AlH(CH3)2 adsorbed on the Al/Ni-terminated (110) surface of NiAl precovered with 1.2 iPr-dad per nm² (1.64 nm² cell, iPr-dad: 1,4-diisopropyl-1,4-diazabutadiene) was studied in rev-vdW-DF2, where its net Bader charge on the adsorbate equals 0.11 e, its work function change on adsorption equals -0.01 eV and its highest harmonic wavenumber of the adsorbate equals 2991 cm-1.
Within rev-vdW-DF2, MoO2(acac)2 on Al-precovered Mo(110) (14.3 Al per nm²) (1.75 nm² cell, acac: acetylacetonate) is found to have a net Bader charge on the adsorbate of -5.20 e, a work function change on adsorption of -0.93 eV and a highest harmonic wavenumber of the adsorbate of 3118 cm-1.
Within r2SCAN+rVV10, F2 adsorbed on chlorinated rutile TiO2(110), with 2.6 terminal Cl and 2.6 bridging Cl per nm² (coverage 0.87 per nm², intact) (remark: at best metastable, as a reacted form is lower in r2SCAN+rVV10) is found to have a net Bader charge on the adsorbate of -0.09 e and a vacuum level shift on adsorption of -0.04 eV.
Within rev-vdW-DF2, Al(CH3)2Cl(ads) on (Al,Sc)-terminated Al3Sc(111) with I preadsorbed at 5.2 nm⁻² (1.16 nm² cell) (remark: the layer rearranges into a higher form than its reference, and a lower one may exist) is found to have a net Bader charge on the adsorbate of -0.05 e, a work function change on adsorption of -0.01 eV and a highest harmonic wavenumber of the adsorbate of 3018 cm-1.
Within rev-vdW-DF2, CH3CH2OH on acac-precovered Ir(111) (3.1 acac/nm²) (1.61 nm² cell, acac: acetylacetonate) (remark: the layer has a lower arrangement that the search missed; the search may have missed a lower arrangement of the layer) is found to have a net Bader charge on the adsorbate of 0.09 e, a work function change on adsorption of -0.03 eV and a highest harmonic wavenumber of the adsorbate of 3212 cm-1.
CH3(ad) on Ru(0001) precovered with the same species at an areal density of 5.9 nm⁻² (1.02 nm² cell) was studied in rev-vdW-DF2, where its net Bader charge on the adsorbate equals -0.30 e, its work function change on adsorption equals 0.24 eV and its highest harmonic wavenumber of the adsorbate equals 3009 cm-1.
SiH3Cl/Si-terminated NiSi2(111) with an Ni precoverage of 15.6 nm⁻² (1.15 nm² cell) was studied in rev-vdW-DF2, where its net Bader charge on the adsorbate equals -0.10 e, its work function change on adsorption equals 0.01 eV and its highest harmonic wavenumber of the adsorbate equals 2134 cm-1.
SiH/Si-terminated Mo3Si(110) with an Cl precoverage of 4.4 nm⁻² (1.35 nm² cell) was studied in rev-vdW-DF2, where its net Bader charge on the adsorbate equals -0.13 e, its work function change on adsorption equals -0.12 eV and its highest harmonic wavenumber of the adsorbate equals 2121 cm-1.
Within rev-vdW-DF2, atomic H on CsCl-type RuSi (110), Ru/Si termination, Cl precoverage 3.1 nm⁻² (0.97 nm² cell) is found to have a net Bader charge on the adsorbate of -0.15 e, a work function change on adsorption of -0.04 eV and a highest harmonic wavenumber of the adsorbate of 1863 cm-1.
Within rev-vdW-DF2, Rh(cyclo[CCHCHCHCH]) adsorbed on Al/Rh-terminated RhAl(110) precovered with 2.0 Al(CH3) per nm² (1.01 nm² cell) (remark: an adsorbed state may be short-lived) is found to have a net Bader charge on the adsorbate of -1.88 e, a work function change on adsorption of -0.19 eV and a highest harmonic wavenumber of the adsorbate of 3152 cm-1.
Within rev-vdW-DF2, Rh(MeCp)(chd) adsorbed on Rh(211) precovered with 7.3 CO per nm² (1.78 nm² cell, chd: 1,3-cyclohexadiene) is found to have a net Bader charge on the adsorbate of 0.65 e, a work function change on adsorption of -1.35 eV and a highest harmonic wavenumber of the adsorbate of 3126 cm-1.
Pt(MeCp)Me3 adsorbed on bare GaAs(110) (coverage 0.74 per nm², intact) was studied in r2SCAN+rVV10 (remark: partly dissociated, with a bond stretched by over 18%), where its net Bader charge on the adsorbate equals -0.11 e and its vacuum level shift on adsorption equals -0.60 eV.
Within r2SCAN+rVV10, XeF2 on the aminated (001) surface of monoclinic HfO2, carrying 3.8 bridging NH2 and 3.8 bridging OH groups per nm² (coverage 0.95 per nm², intact) (remark: the surface is metastable, as it has a lower form; at best metastable, as a reacted form is lower in r2SCAN+rVV10) is found to have a net Bader charge on the adsorbate of -0.04 e and a vacuum level shift on adsorption of -0.18 eV.
Within rev-vdW-DF2, PCH3* on Al/Cu-terminated η2-CuAl(001), Miller indices in the b < c < a setting is found to have a net Bader charge on the adsorbate of -1.18 e, a work function change on adsorption (one adsorbate per 1.23 nm²) of -0.25 eV and a highest harmonic wavenumber of the adsorbate of 3039 cm-1.
pyridine adsorbed on bare Ge(111), with adatoms and rest atoms (2×2) (coverage 0.60 per nm², intact) was studied in r2SCAN+rVV10, where its net Bader charge on the adsorbate equals 0.08 e and its vacuum level shift on adsorption equals -0.97 eV.